Simulation summary

| Compound | Case | Theory | Remark | Result |
|---|---|---|---|---|
| α-cristobalite SiO2(101) slab with single (Q3) silanols at a coverage of 4.9 nm⁻² | Hf atom (in C9H17HfN2; bonded to 2 N and 5 C, and to O of the surface) of the adsorbed product of the step O-H* + HfCp(NMe2)3 → O-Hf(C5H5)(NMe2)2* + HNMe2, coverage 0.61 per nm² | r2SCAN+rVV10 | the product may have lower forms | distance from Hf to its nearest bonded N neighbour 2.01 Å; longest Hf–N bond length 2.10 Å; distance from Hf to its nearest bonded C neighbour 2.48 Å; longest Hf–C bond length 2.53 Å; Hf–O(surf) bond length 1.98 Å; height along the surface normal, measured from the adsorbate-free slab's topmost heavy atom 1.7 Å |
| reaction PhEt* → cyclo[C(CHCH3)CHCHCHCHCH]* + H* on Ru(0001) | PhEt: ethylbenzene | rev-vdW-DF2 | this method missed its lab check | reaction barrier measured from the adsorbed reactant 0.17 eV; energy of the activated complex relative to the reactant in the gas phase -2.45 eV |